* AlScO3 (#140): DFT-PBEsol mean electron effective mass 1.19 electron masses
* tetragonal SnP, under biaxial strain of -3% in the (001) plane, other dimensions fixed: PBEsol+D3(BJ) density of states within about 0.2 eV of the Fermi level 0.230 states/eV per atom, mean Fermi velocity 14.18 10⁵ m/s
* pyrochlore Lu2Ti2O7 (Fd-3m), at 2 GPa: vdW-DF2 computed smallest direct gap 2.705 eV
* K2NiF4 (I4/mmm): PBEsol+U largest spin moment on one atom 1.846 μB [measured: ordered moment 2 μB (K2NiF4 type, for Ni)]